Simulation summary

When Ta2CrB2 (P4/mbm) is calculated with r2SCAN, the 300 K resistivity of 8-nm-wide square nanowires calculated with the r²SCAN functional is 45.3 μΩ·cm. We ran r2SCAN on cubic Rh$_{7}$Sc (Fm$\bar{3}$m) and found that its 300 K resistivity of 8-nm-wide square nanowires calculated with the r²SCAN functional is 16.6 μΩ·cm. When tetragonal Au$_{2}$Ge$_{2}$Sr (I4/mmm) is calculated with r2SCAN, the 300 K resistivity of 8-nm-wide square nanowires calculated with the r²SCAN functional is 26.2 μΩ·cm. We ran r2SCAN on Zr6N5 (C2/m) and found that its 300 K resistivity of 8-nm-wide square nanowires calculated with the r²SCAN functional is 53.8 μΩ·cm. When rhombohedral CoNiSi$_{4}$ (R$\bar{3}$m) is calculated with r2SCAN, the 300 K resistivity of 8-nm-wide square nanowires calculated with the r²SCAN functional is 19.8 μΩ·cm. When orthorhombic Al$_{2}$CoY (Cmcm) is calculated with r2SCAN, the 300 K resistivity of 8-nm-wide square nanowires calculated with the r²SCAN functional is 34.3 μΩ·cm. When Ta2Si (I4/mcm) is calculated with r2SCAN, the 300 K resistivity of 8-nm-wide square nanowires calculated with the r²SCAN functional is 39.5 μΩ·cm.